DFT results

* BiAsO4 (space group I41/amd): an optimally tuned hybrid with spin-orbit coupling theoretical band gap 4.65 eV
* CsMg$_{4}$SbTe$_{3}$ (space group P$\bar{3}$m1): DFT-HSE06 theoretical band gap 1.71 eV
* Ca$_{7}$AgAl$_{17}$Se$_{32}$ (space group P1): DFT-HSE06 theoretical band gap 2.48 eV
* La$_{3}$AsSe$_{3}$ (space group R3c): DD-r2SCANH with spin-orbit coupling theoretical band gap 1.56 eV